Calculated properties

Task: estimate the WC result for BaSrPdAg (F-43m).
Answer: E_f -0.36 eV per atom